Calculated properties

* MgAg2GeSe4 (C2): MACE-MPA-0 (machine-learned potential) energy relative to the ordered I-42m structure -16.80 meV/atom
* MgLi2SiS4 (Aem2): PBEsol+D3(BJ) (remark: doubtful: it includes the strain energy of another functional's geometry) energy relative to the ordered I-42m structure 158.2 meV/atom